DFT results

tetragonal Ni9 Sn1 Zn2 [No. 123] | r2SCAN meta-GGA | energy width ΔE of the hyperbolic window 0.00 eV | avg. Im ε_inter for λ from 800 to 2500 nm 57